DFT results

TiN (space group P-6m2) | GGA-PBEsol | net moment: 0.21 μB per atom
ordered K2NaP0.5As0.5 (space group P-6m2), using the K4Na2PSb cell parameters | HSE | calculated smallest direct gap: 0.646 eV
CsTiO6Br (space group P312) | r²SCAN (remark: without LO-TO splitting) | top optical phonon: 684 cm⁻¹
ordered Sn0.5Ge0.25Si0.25 (space group R3m) | r²SCAN | lowest optical phonon at the zone centre (negative if imaginary): 36.11 cm⁻¹